harmonic transition-state theory on optB88-vdW//rev-vdW-DF2 run on reaction Rh(cod)(Cp)* → Rh(cod)* + (Cp)* on Rh(111) precovered with 10.2 H per nm², 1.57 nm² cell, cod: 1,5-cyclooctadiene (remark: the same calculation in rev-vdW-DF2 missed its lab check on clean surfaces' barriers; the saddle is mainly another motion than the bond's breaking; may be too fast, as any rise to the separated fragments isn't counted) finished: lg(k_fwd/s⁻¹) at 200 °C = 5.7, lg(k_fwd/s⁻¹) at 300 °C = 6.9, lg(k_fwd/s⁻¹) at 400 °C = 7.7
harmonic transition-state theory on rev-vdW-DF2 run on reaction Ru(acac)2(CO)2* → Ru(acac)(CO)2* + acac* on Ru(0001) precovered with 5.7 NH per nm², 1.59 nm² cell, acac: acetylacetonate (remark: this method missed its lab check on clean surfaces' barriers; DFT didn't follow the whole path; may be too fast, as any rise to the separated fragments isn't counted) finished: lg(k_fwd/s⁻¹) at 200 °C = 6.0, lg(k_fwd/s⁻¹) at 300 °C = 7.4, lg(k_fwd/s⁻¹) at 400 °C = 8.5
harmonic transition-state theory on RPBE//rev-vdW-DF2 run on loss of one H atom from adsorbed COH to the Mo(321) surface, leaving CO* and H* finished: lg(k_fwd/s⁻¹) at 200 °C = 9.4, lg(k_fwd/s⁻¹) at 300 °C = 10.0, lg(k_fwd/s⁻¹) at 400 °C = 10.5, common logarithm of the rate constant of the back reaction in s⁻¹ per site, at 300 °C and unit coverages = -2.4
harmonic transition-state theory on RPBE//rev-vdW-DF2 run on the reaction AlH2(acac)* → AlH(acac)* + H* on Ir(111), acac: acetylacetonate (remark: a bond is so stretched that an adsorbate may be little more than its pieces) finished: lg(k_fwd/s⁻¹) at 200 °C = 12.5, lg(k_fwd/s⁻¹) at 300 °C = 12.6, lg(k_fwd/s⁻¹) at 400 °C = 12.7